First-principles data

* Au2BaO4 [I41/a], fluorine substituting for oxygen: r²SCAN with HSE06 band edges (remark: further charges may be stable) emission FWHM at 300 K for hole capture in charge state 0 0.49 eV
* NbRhPt4 [Cmmm], (110) surface, ending in half a plane of Rh over Pt: r²SCAN outward displacement of the outermost Rh atoms relative to the slab centre -0.25 angstrom
* InAg2Mg [Fm-3m], neutral magnesium monovacancy, Mg-rich: r²SCAN unrelaxed formation energy E_f 0.94 eV, change in total magnetization 0.0 μB
* Al2Si2O9H4(010) [Cc], top layer SiO (out of AlSiO2H), then O, O, H, AlOH (out of AlSiO2H) and SiO2, from the bulk band edges: r²SCAN+rVV10 VBM depth below vacuum 8.22 eV
* Fe3Zr2Si(0001) [P63/mmc], top layer Si, then Zr: r²SCAN WF 4.24 eV
* AuGa2 [Fm-3m], (111) surface, ending in Ga over Au: r²SCAN outward displacement of the outermost Ga atoms relative to the slab centre -0.06 angstrom
* huntite-type terbium ferroborate(11-23), top layer O (out of BO), then half a plane of B, Tb, O (out of 3 O), O, O, half a plane of Fe, BO, 2 O, half a plane of O and Fe and, on the other side, top layer half a plane of O, then half a plane of Fe, B, 2 O, 2 O (out of 3 O), half a plane of B, Fe, 2 O, 2 O, B (out of BO) and 2 Fe: r²SCAN+U average surface energy 1.02 J/m2, energy of filled surface states above the top of the valence band 0.68 eV, depth of empty surface states below the conduction band minimum 0.45 eV, average tensile surface stress (τ_11 + τ_22)/2 1.1 N/m
* Fe2B7(100) [Pbam], top layer FeB3, then 2 B: r²SCAN outward displacement of the outermost Fe atoms relative to the slab centre -0.14 angstrom